Calculated properties

According to PBEsol, YCu2GeP (I4mm, no. 107) has an electronic density of states near the Fermi level (within about 0.2 eV) of 0.448 states/eV per atom.

According to AM05, CsRbBrI (P4/mmm, no. 123) (uniaxial strain ε = -1% along [100]) has a calculated Eg of 4.03 eV.

According to PET-OMat-S (machine-learned potential), LaN2 (Fm-3m, no. 225) has a V/N of 17.1 Å3/atom.

At the rVV10 level, C5H4N2O3Se2 (P-1, no. 2) shows a conduction-band effective mass of 2.61 m_e.